Computed values

| formula | system | theory | result |
|---|---|---|---|
| gaseous SiF3(OSiH3) | - | PBE0-D3(BJ) | Si-F internuclear separation (center-ligand) 1.570 angstrom; Si-O internuclear separation (center-ligand) 1.584 angstrom; IAO atomic charge at the Si centre 2.08 e; Q_Bader of the central Si 3.34 e |
| the transition state of the gas-phase ligand exchange IrF6 + SiH3N(CH3)2 → Ir(N(CH3)2)F5 + SiH3F | quartet path | ωB97X-D3(BJ) | r(Si–F) for the bond being formed 1.66 angstrom; Mayer bond order of the developing silicon–fluorine bond 0.84 |
| complex between the products MoO(NH2)F3 and SiF(NH2)3 of the gas-phase reaction of MoOF4 with Si(NH2)4 | singlet; second reactant: a molecular model of an amino group; surface modeled: silicon nitride | ωB97X-D3(BJ) | Si–F distance (bond formed in the reaction) 1.62 angstrom; MBO of the Si–F bond that forms in the reaction 1.04 |
| gaseous SiF4(OH2) | - | PBE0-D3(BJ) | Si-F internuclear separation (center-ligand) 1.565 angstrom; Si-O internuclear separation (center-ligand) 2.833 angstrom; IAO atomic charge at the Si centre 2.14 e; Q_Bader of the central Si 3.35 e |
| gaseous SiFClBrI⁻ | doublet, anion of: bromochlorofluoroiodosilane | ωB97X-D3(BJ) | Si–F separation 1.620 angstrom; Si–Cl separation 2.109 angstrom; Si–Br separation 2.392 angstrom; Si–I separation 2.693 angstrom; θ_Br-Si-Cl 101 deg; θ_Br-Si-F 97 deg |
| gaseous SiF(NH3)⁻ | triplet, in loosely held pieces, anion of: amminefluorosilicon | ωB97X-D3(BJ) | Si–F separation 1.711 angstrom; Si–N separation 3.885 angstrom |
| gaseous SiF2(NEt2)⁺ | singlet, cation of: (diethylamido)difluorosilicon | ωB97X-D3(BJ) | centre-to-ligand Si–F distance 1.543 angstrom; Si–N separation 1.613 angstrom; fluorine–silicon–fluorine angle 114 deg; θ_F-Si-N 123 deg |
| gas-phase abstraction from IrF6 by SiCl3 to form IrF5 and SiCl3F | - | ωB97X-D3(BJ) | r(Si–F) for the bond formed in the second product 1.58 angstrom; MBO of the newly formed Si–F bond in product 2 1.18; Si Hirshfeld charge (product 2) 0.42 e |
| third transition state in the aqueous cleavage of the Si-F bond of SiF3-F by NH3 | 3 further explicit waters, etchant at 1 mol/L, associative path; at this point: Si-N forms | B3LYP-D4/C-PCM | distance between the central Si and the leaving F 1.634 angstrom; imag. freq. (abs. value) 86 1/cm; bond-forming Si–N distance 3.369 angstrom; entering group–reaction centre–leaving group angle 75 deg |
| exit-channel complex of the gas-phase GaF3 + Si2H6 → Ga(SiH3)F2 + SiH3F silylation | spin-zero state | ωB97X-D3(BJ) | Si–F distance (bond formed in the reaction) 1.66 angstrom; MBO of the Si–F bond that forms in the reaction 0.85 |
| transition state in the aqueous cleavage of the Si-F bond of Si(SiH3)3-F (a cluster model of silicon after a halogen's etch) by acid hydrolysis with H3O⁺ | no further explicit waters, etchant at 1 mol/L, direct path with no adduct; at this point: Si-O forms, Si-F breaks and H transfer | B3LYP-D4/C-PCM | distance between the central Si and the leaving F 2.446 angstrom; imag. freq. (abs. value) 202 1/cm; bond-forming Si–O distance 2.668 angstrom; entering group–reaction centre–leaving group angle 55 deg |
| gaseous SiF3(OMe) | name: trifluoro(methoxy)silane | ωB97X-D3(BJ) | centre-to-ligand Si–F distance 1.580 angstrom; Si–O separation 1.600 angstrom; smallest F–Si–F valence angle 107 deg; max. bond angle F-Si-F 109 deg; narrowest F–Si–O angle 109 deg; widest F–Si–O angle 112 deg |
| gaseous SiF(NMe2)3 | - | PBE0-D3(BJ) | Si-F internuclear separation (center-ligand) 1.608 angstrom; Si-N internuclear separation (center-ligand) 1.701 angstrom; IAO atomic charge at the Si centre 1.64 e; Q_Bader of the central Si 3.20 e |
| gaseous SiF(NMe2)2 | name: bis(dimethylamido)fluorosilicon | ωB97X-D3(BJ) | Si–F separation 1.623 angstrom; shortest centre–ligand Si–N bond distance 1.710 angstrom; longest center-to-ligand Si–N distance 1.717 angstrom; narrowest F–Si–N angle 104 deg; widest F–Si–N angle 114 deg; nitrogen–silicon–nitrogen angle 109 deg |
| the reactant complex of the gas-phase ligand exchange GaF3 + SiH3N(CH3)2 → Ga(N(CH3)2)F2 + SiH3F | singlet | ωB97X-D3(BJ) | Si–F distance (bond formed in the reaction) 3.06 angstrom; MBO of the Si–F bond that forms in the reaction 0.04 |
| reactant complex of the gas-phase reaction HF + Si(OH)3(Si(OH)3) → SiH(OH)3 + SiF(OH)3 | singlet; second reactant: a molecular model of an oxygen vacancy, which is an Si-Si bond; surface modeled: silica | ωB97X-D3(BJ) | Si–F distance (bond formed in the reaction) 3.54 angstrom; MBO of the Si–F bond that forms in the reaction 0.02 |
| gaseous SiFBrI2⁺ | doublet, cation of: bromofluorodiiodosilane | ωB97X-D3(BJ) | Si–F separation 1.564 angstrom; Si–Br separation 2.123 angstrom; centre-to-ligand Si–I distance 2.423 angstrom; θ_Br-Si-F 114 deg; θ_Br-Si-I 117 deg; θ_F-Si-I 111 deg |
| precursor complex in the gas-phase ligand metathesis of RhF6 with SiH2Cl2 giving RhHF5 and SiHCl2F | total spin 3/2 | ωB97X-D3(BJ) | Si–F distance (bond formed in the reaction) 2.68 angstrom; MBO of the Si–F bond that forms in the reaction 0.06 |
| the third transition state in the aqueous cleavage of the Si-F bond of SiF3-F by H3PO4 | 3 further explicit waters, etchant at 1 mol/L, associative path; at this point: Si-F breaks and H transfer | B3LYP-D4/C-PCM | distance between the central Si and the leaving F 2.435 angstrom; imag. freq. (abs. value) 49 1/cm |
| second transition state in the aqueous cleavage of the Si-F bond of SiH3-F by OH⁻ | 3 further explicit waters, etchant at 1 mol/L, associative path; at this point: Si-F breaks | B3LYP-D4/C-PCM | distance between the central Si and the leaving F 2.222 angstrom; imag. freq. (abs. value) 93 1/cm |
| first transition state in the aqueous cleavage of the Si-F bond of Si(OH)3-F by H3PO4 | 3 further explicit waters, etchant at 1 mol/L, associative path; at this point: Si-O forms | B3LYP-D4/C-PCM | distance between the central Si and the leaving F 1.639 angstrom; imag. freq. (abs. value) 132 1/cm; bond-forming Si–O distance 2.303 angstrom; entering group–reaction centre–leaving group angle 178 deg |
| gaseous SiFBr2I | name: dibromofluoroiodosilane | ωB97X-D3(BJ) | Si–F separation 1.585 angstrom; centre-to-ligand Si–Br distance 2.178 angstrom; Si–I separation 2.383 angstrom; bromine–silicon–bromine angle 110 deg; θ_Br-Si-F 108 deg; θ_Br-Si-I 111 deg |
| homogeneous gas-phase silylation step RuF5 + Si2H6 → Ru(SiH3)F4 + SiH3F | - | ωB97X-D3(BJ) | r(Si–F) for the bond formed in the second product 1.61 angstrom; MBO of the newly formed Si–F bond in product 2 1.06; Si Hirshfeld charge (product 2) 0.43 e |
| gaseous SiF2(NEtMe) | name: (ethylmethylamido)difluorosilicon | ωB97X-D3(BJ) | centre-to-ligand Si–F distance 1.605 angstrom; Si–N separation 1.701 angstrom; fluorine–silicon–fluorine angle 108 deg; θ_F-Si-N 108 deg |